Computed values

DFT-HSE06 run on As dangling bond (backed by one As, one Ga and one In) with added H near the interface of Al2O3 on As-terminated In0.5Ga0.5As(001), 0.9 Å deep in In0.5Ga0.5As, interface 1, top As-terminated In0.5Ga0.5As(001)/Al2O3 interface (remark: one site in one model; a metastable level; a lower structure may be missing; includes a wider rearrangement of the stack; the defect moves or rebonds away from this site; this method missed its lab check) finished: transition level above valence band of In0.5Ga0.5As (-1/-2) = 0.03 eV